DFT results

crystal & symmetry & case & method & remark & result \\
\hline
single Mg atom on free-standing graphene with a 3-atom vacancy cluster (trivacancy) & - & - & HSE06+rVV10 on r²SCAN+rVV10 geometries & the same calculation in r2SCAN+rVV10 missed its lab check & adsorption energy at the most stable site, relative to the isolated atom (positive = bound) 3.13 eV; transition-state energy relative to the isolated atom, for passage through the sheet -2.75 eV; most favourable site energy, adatom on the perfect sheet taken as zero -2.96 eV; energy of the penetration transition state referenced to the adatom on the pristine sheet -2.57 eV \\
Ag single atom on pristine 1H-phase TaS2 monolayer, free-standing & - & - & RPBE on rev-vdW-DF2 geometries & the same calculation in r2SCAN+rVV10 missed its lab check & adsorption energy at the most stable site, relative to the isolated atom (positive = bound) 1.35 eV; transition-state energy relative to the isolated atom, for passage through the sheet 2.91 eV \\
copper (Cu) & Fm-3m, #225 & W_Cu-B_i pair, 108-site supercell, pair separation 2.28 Å, 3 common host neighbors, B coordinated by 6 Cu & RPBE on rescaled r²SCAN geometries & not checked against measurements; the lone B has another site of nearly the same energy & binding energy of the complex (positive if association is favoured) 0.469 eV \\
Pt single atom on pristine 1H-phase MoSe2 monolayer, free-standing & - & - & RPBE on r²SCAN+rVV10 geometries & the same calculation in r2SCAN+rVV10 missed its lab check & adsorption energy at the most stable site, relative to the isolated atom (positive = bound) 2.04 eV \\
one Ta atom on free-standing monolayer h-BN with a four-atom hole (one B and its three neighbours) & - & - & RPBE on r²SCAN+rVV10 geometries & the same calculation in r2SCAN+rVV10 missed its lab check & adsorption energy at the most stable site, relative to the isolated atom (positive = bound) 3.38 eV; transition-state energy relative to the isolated atom, for passage through the sheet -3.34 eV; most favourable site energy, adatom on the perfect sheet taken as zero -3.28 eV; energy of the penetration transition state referenced to the adatom on the pristine sheet -3.25 eV \\
one magnesium atom on an unsupported 1T-phase PtSe2 monolayer with one selenium vacancy on the upper side & - & - & rev-vdW-DF2 on r²SCAN+rVV10 geometries & the same calculation in r2SCAN+rVV10 missed its lab check & adsorption energy at the most stable site, relative to the isolated atom (positive = bound) 2.16 eV; transition-state energy relative to the isolated atom, for passage through the sheet -0.84 eV; most favourable site energy, adatom on the perfect sheet taken as zero -1.44 eV; energy of the penetration transition state referenced to the adatom on the pristine sheet -0.12 eV \\
single Ru atom on freestanding monolayer 1H-MoS2 with one Mo and three adjacent S atoms removed from the upper face & - & - & RPBE on r²SCAN+rVV10 geometries & the same calculation in r2SCAN+rVV10 missed its lab check & adsorption energy at the most stable site, relative to the isolated atom (positive = bound) 6.72 eV; transition-state energy relative to the isolated atom, for passage through the sheet -5.77 eV; most favourable site energy, adatom on the perfect sheet taken as zero -4.46 eV; energy of the penetration transition state referenced to the adatom on the pristine sheet -3.51 eV \\
single W adatom on a free-standing pristine 1T-HfSe2 monolayer & - & - & r²SCAN+rVV10 & this method missed its lab check; may not be converged & adsorption energy at the most stable site, relative to the isolated atom (positive = bound) 4.02 eV; transition-state energy relative to the isolated atom, for passage through the sheet -2.35 eV; energy at the most stable site relative to bulk W 4.34 eV; ΔETS for passing through the sheet (ref. bulk W) 6.01 eV \\
one Zn atom on free-standing pristine hexagonal bilayer SiO2 & - & - & rev-vdW-DF2 on r²SCAN+rVV10 geometries & the same calculation in r2SCAN+rVV10 missed its lab check & adsorption energy at the most stable site, relative to the isolated atom (positive = bound) 0.09 eV; transition-state energy relative to the isolated atom, for passage through the sheet 1.05 eV \\
one Sb adatom on free-standing monolayer 1T-PtSe2 with one Pt vacancy & - & - & rev-vdW-DF2 on r²SCAN+rVV10 geometries & the same calculation in r2SCAN+rVV10 missed its lab check; a much deeper state that heals the lattice may be missing; a lower state that displaces an atom of the sheet isn't counted & adsorption energy at the most stable site, relative to the isolated atom (positive = bound) 3.60 eV; most favourable site energy, adatom on the perfect sheet taken as zero -2.35 eV \\
one Rh atom on defective free-standing monolayer 1H-MoS2 (a single V_S in the upper face) under 4% biaxial tension & - & - & HSE06+rVV10 on r²SCAN+rVV10 geometries & the same calculation in r2SCAN+rVV10 missed its lab check & adsorption energy at the most stable site, relative to the isolated atom (positive = bound) 4.82 eV; transition-state energy relative to the isolated atom, for passage through the sheet -2.54 eV; most favourable site energy, adatom on the perfect sheet taken as zero -1.97 eV; energy of the penetration transition state referenced to the adatom on the pristine sheet 0.31 eV \\
isolated Bi atom on free-standing monolayer 1H-MoS2 with one ring bounded by three vacant S columns & - & - & RPBE on r²SCAN+rVV10 geometries & the same calculation in r2SCAN+rVV10 missed its lab check & adsorption energy at the most stable site, relative to the isolated atom (positive = bound) 3.40 eV; transition-state energy relative to the isolated atom, for passage through the sheet -0.39 eV; most favourable site energy, adatom on the perfect sheet taken as zero -3.45 eV; energy of the penetration transition state referenced to the adatom on the pristine sheet -0.44 eV \\
Au on free-standing pristine graphene under +2% biaxial strain (tensile) & - & - & HSE06+rVV10 on r²SCAN+rVV10 geometries & the same calculation in r2SCAN+rVV10 missed its lab check & adsorption energy at the most stable site, relative to the isolated atom (positive = bound) 0.34 eV; transition-state energy relative to the isolated atom, for passage through the sheet 10.41 eV \\
one Hf atom on free-standing monolayer 1T-PtSe2 with two Se vacancies, one in each face and as close as they can be & - & - & r²SCAN+rVV10 & this method missed its lab check; a lower state that displaces an atom of the sheet isn't counted & adsorption energy at the most stable site, relative to the isolated atom (positive = bound) 8.53 eV; energy at the most stable site relative to bulk Hf -1.85 eV \\
ruthenium aluminide (RuAl) & Pm-3m, #221 & interstitial O-O pair, CsCl type structure, 108-site supercell, 2.38 Å apart, sharing 1 host neighbour, each O beside 2 Al and 2 Ru & DFT (r2SCAN) & not checked against measurements; the interaction reaches far, so further shells and periodic images may matter & binding energy of the complex (positive if association is favoured) -0.299 eV \\
single Sc atom on freestanding monolayer h-BN with one N vacancy & - & - & r²SCAN+rVV10 & this method missed its lab check; a lower state that displaces an atom of the sheet isn't counted & adsorption energy at the most stable site, relative to the isolated atom (positive = bound) 2.38 eV; energy at the most stable site relative to bulk Sc 1.82 eV; most favourable site energy, adatom on the perfect sheet taken as zero -1.73 eV \\
one Sn atom on free-standing monolayer 1T-SnS2 with two S vacancies, one in each face and as close as they can be & - & - & RPBE on r²SCAN+rVV10 geometries & the same calculation in r2SCAN+rVV10 missed its lab check & adsorption energy at the most stable site, relative to the isolated atom (positive = bound) 2.85 eV; transition-state energy relative to the isolated atom, for passage through the sheet -1.32 eV; most favourable site energy, adatom on the perfect sheet taken as zero -0.91 eV; energy of the penetration transition state referenced to the adatom on the pristine sheet 0.63 eV \\
one Na atom on free-standing monolayer 1H-MoS2 with Nb in place of one Mo & - & - & r²SCAN+rVV10 & this method missed its lab check & adsorption energy at the most stable site, relative to the isolated atom (positive = bound) 3.35 eV; transition-state energy relative to the isolated atom, for passage through the sheet 5.93 eV; energy at the most stable site relative to bulk Na -2.22 eV; ΔETS for passing through the sheet (ref. bulk Na) 7.06 eV; most favourable site energy, adatom on the perfect sheet taken as zero -1.86 eV; energy of the penetration transition state referenced to the adatom on the pristine sheet 7.42 eV \\
one Na atom on free-standing graphene with a six-atom hole (one ring) & - & - & HSE06+rVV10 on r²SCAN+rVV10 geometries & the same calculation in r2SCAN+rVV10 missed its lab check & adsorption energy at the most stable site, relative to the isolated atom (positive = bound) 3.13 eV; most favourable site energy, adatom on the perfect sheet taken as zero -2.33 eV \\
one Ga atom on a free-standing graphene membrane from which one C atom has been removed & - & - & r²SCAN+rVV10 & this method missed its lab check & adsorption energy at the most stable site, relative to the isolated atom (positive = bound) 4.53 eV; transition-state energy relative to the isolated atom, for passage through the sheet -3.07 eV; energy at the most stable site relative to bulk Ga -1.50 eV; ΔETS for passing through the sheet (ref. bulk Ga) -0.04 eV; most favourable site energy, adatom on the perfect sheet taken as zero -3.54 eV; energy of the penetration transition state referenced to the adatom on the pristine sheet -2.09 eV \\
Y single atom on pristine 1H-phase TaS2 monolayer, free-standing & - & - & RPBE on rev-vdW-DF2 geometries & the same calculation in r2SCAN+rVV10 missed its lab check & adsorption energy at the most stable site, relative to the isolated atom (positive = bound) 5.87 eV; transition-state energy relative to the isolated atom, for passage through the sheet -1.92 eV \\
single Co atom on freestanding graphene containing a 21.8° tilt grain boundary composed of 5-7 rings & - & - & rev-vdW-DF2 on r²SCAN+rVV10 geometries & the same calculation in r2SCAN+rVV10 missed its lab check & adsorption energy at the most stable site, relative to the isolated atom (positive = bound) 1.26 eV; transition-state energy relative to the isolated atom, for passage through the sheet 2.22 eV; most favourable site energy, adatom on the perfect sheet taken as zero -0.48 eV; energy of the penetration transition state referenced to the adatom on the pristine sheet 3.00 eV \\
K single atom on freestanding graphene with a V6 hole (one C6 ring removed) edged by 6 substitutional N atoms & - & - & rev-vdW-DF2 on r²SCAN+rVV10 geometries & the same calculation in r2SCAN+rVV10 missed its lab check & adsorption energy at the most stable site, relative to the isolated atom (positive = bound) 4.62 eV; most favourable site energy, adatom on the perfect sheet taken as zero -3.37 eV \\
one Li atom on free-standing graphene with a divacancy whose 4 rim atoms are replaced by N & - & - & r²SCAN+rVV10 & this method missed its lab check & adsorption energy at the most stable site, relative to the isolated atom (positive = bound) 5.31 eV; energy at the most stable site relative to bulk Li -3.69 eV; most favourable site energy, adatom on the perfect sheet taken as zero -3.92 eV \\